Computed values

Crystal	Symmetry	Case	Theory	Remark	Result
orthorhombic Sb2Se3	#62	Ba_Sb center, on the 4c site with 6 Se neighbours at a mean 2.95 Å	DD-RSH-CAM	this method missed its lab check	highest stable defect charge state 1 e; lowest thermodynamically stable charge state -1 e
monoclinic HfO2	#14	Ba_Hf center	DFT-HSE06	a charge may not be stable; a further charge may be stable	highest stable defect charge state 2 e
clausthalite (PbSe)	-	Si_Pb center	DFT-HSE06	this method missed its lab check	highest stable defect charge state 2 e; lowest thermodynamically stable charge state 0.00 e
MgZn7Se8	F-43m	In on Zn's site, an ordered alloy, on the 4b site with 4 Se neighbours at a mean 2.47 Å	r2SCAN with HSE06 band edges	a further charge may be stable; this method missed its lab check	highest stable defect charge state 1 e; lowest thermodynamically stable charge state 0.00 e
(CH2)_N in free-standing monolayer h-BN	-	-	dielectric-dependent range-separated hybrid r2SCAN	-	most positive thermodynamically stable charge 1 e; minimum stable charge state -1 e
rhombohedral Bi2Se3	-	Cr_i center	r2SCAN+rVV10 with HSE06 band edges	a lower state may be missing; a further charge may be stable; this method missed its lab check	highest stable defect charge state 3 e; lowest thermodynamically stable charge state 0.00 e
B1 PbS	-	B_S center	DFT-HSE06	a charge may not be stable; a further charge may be stable; this method missed its lab check	highest stable defect charge state 3 e; lowest thermodynamically stable charge state -3 e
ordered Ga0.75Al0.25P	#215	W_Ga center, an ordered alloy	DD-RSH-CAM	-	highest stable defect charge state 1 e; lowest thermodynamically stable charge state -1 e
GaP	-	Be_Ga center	DFT-HSE06	not checked against measurements	highest stable defect charge state 0.00 e; lowest thermodynamically stable charge state -1 e
BiSbTe3	P2/m	interstitial Ru, an ordered alloy	DD-RSH-CAM	a lower state may be missing; a charge may not be stable; this method missed its lab check	highest stable defect charge state 2 e
Al7BN8	#8	Pb_B center, an ordered alloy	DD-RSH-CAM	this method missed its lab check	highest stable defect charge state 1 e; lowest thermodynamically stable charge state -1 e
yttrium aluminum garnet (Al5Y3O12)	-	Cr_Y center	r2SCAN with HSE06 band edges	a further charge may be stable; the carriers may be the host's own; a charge may not be stable; this method missed its lab check	highest stable defect charge state 2 e
luzonite Ga3AlAs4	P-43m	Pd on Al's site, an ordered alloy	DD-RSH-CAM	-	highest stable defect charge state 1 e
wurtzite InN	P63mc	interstitial Pd	DD-RSH-CAM	a lower state may be missing; a further charge may be stable; this method missed its lab check	highest stable defect charge state 2 e; lowest thermodynamically stable charge state 0.00 e
ordered ZnSe0.25S0.75	#215	Ta_i center, an ordered alloy	DFT-HSE06	a lower state may be missing; this method missed its lab check	highest stable defect charge state 3 e; lowest thermodynamically stable charge state -1 e
Ge4SeS3	P-1	interstitial Pt, an ordered alloy	DD-RSH-CAM	a lower state may be missing; a further charge may be stable; this method missed its lab check	highest stable defect charge state 2 e; lowest thermodynamically stable charge state 0.00 e
ordered Mg0.5Zn0.5Se	#115	K_i center, an ordered alloy	DD-RSH-CAM	the carriers may be the host's own; a lower state may be missing; a further charge may be stable; this method missed its lab check	highest stable defect charge state 1 e; lowest thermodynamically stable charge state 0.00 e
orthorhombic Sb2S3	-	Si_S center, on the 4c site with 3 Sb neighbours at a mean 2.75 Å	DFT-HSE06	a lower state may be missing; a further charge may be stable	highest stable defect charge state 4 e; lowest thermodynamically stable charge state -2 e
HfZrO4	P21	Li on Hf's site, an ordered alloy	DFT-HSE06	a further charge may be stable	highest stable defect charge state 1 e; lowest thermodynamically stable charge state -3 e
alpha-quartz GeO2	#152	Fe_i center	r2SCAN with HSE06 band edges	a lower state may be missing; a further charge may be stable	highest stable defect charge state 3 e; lowest thermodynamically stable charge state -1 e
ordered GeSe0.75S0.25	#2	H_Se center, an ordered alloy, on the 2i site with 3 Ge neighbours at a mean 2.57 Å	DD-RSH-CAM	this method missed its lab check	highest stable defect charge state 1 e; lowest thermodynamically stable charge state -1 e
zinc-blende AlP	#216	Gd_Al center	DD-RSH-CAM	a charge may not be stable	highest stable defect charge state 2 e
bixbyite La2O3	-	Ti_i center	r2SCAN with HSE06 band edges	a lower state may be missing; a further charge may be stable	highest stable defect charge state 4 e; lowest thermodynamically stable charge state 0.00 e
Si2CN4	#41	Co_i center	r2SCAN with HSE06 band edges	a lower state may be missing	highest stable defect charge state 2 e
LiNbO3-type TaLiO3	-	P_Ta center	r2SCAN with HSE06 band edges	the carriers may be the host's own; a charge may not be stable; a further charge may be stable	highest stable defect charge state 4 e
2H-MoTe2	-	Ge_Mo center	DD-RSH-CAM	-	highest stable defect charge state 1 e
zinc-blende ZnS	F-43m	interstitial Pt	r2SCAN with HSE06 band edges	a lower state may be missing; a further charge may be stable	highest stable defect charge state 2 e; lowest thermodynamically stable charge state 0.00 e
GaAlSb2	P-4m2	Bi on Ga's site, an ordered alloy	DFT-HSE06	a charge may not be stable	highest stable defect charge state 2 e
ordered AlSb0.75As0.25	#215	Ir_Al center, an ordered alloy	DFT-HSE06	a lower state may be missing	highest stable defect charge state 1 e
HfSiO4	I41/amd	P on O's site	r2SCAN with HSE06 band edges	this method missed its lab check	highest stable defect charge state 7 e
Bi3SbTe6	#166	Mo_i center, an ordered alloy	DFT-HSE06	a lower state may be missing; this method missed its lab check	highest stable defect charge state 3 e; lowest thermodynamically stable charge state 0.00 e
ordered Ga0.875Al0.125As	#216	W_Ga center, an ordered alloy, on the 4a site with 4 As neighbours at a mean 2.46 Å	DD-RSH-CAM	-	highest stable defect charge state 1 e; lowest thermodynamically stable charge state -1 e